According to HSE06, orthorhombic Cs1 Ir4 O24 Rb3 Ta4 [Pmm2, #25] has a computed band gap E<sub>g</sub> of 1.42 eV.
According to isotropic Eliashberg theory in PBEsol, orthorhombic Ni1 Tc9 [Amm2, #38] has a T<sub>c</sub> (isotropic Migdal–Eliashberg) of 9.7 K.
According to r2SCAN+rVV10, HgTaHS2 [P-6m2] has a ΔE<sub>f</sub> of -0.79 eV per atom.
At the ensemble Monte Carlo (on r2SCAN's valleys corrected by HSE06) level, orthorhombic Ag1 Ga1 Hg2 S4 [Pmn2<sub>1</sub>, #31] (bands: hse06, direction: slowest, kelvin: 300, field: 100, length: 50) shows an average electron velocity over the first 50 nm at 100 kV/cm along the slowest direction of 3.02 10⁷ cm/s and a MC-simulated electron mobility μ<sub>n</sub> parallel to the electric field, slowest crystal direction of 650 cm² V⁻¹ s⁻¹.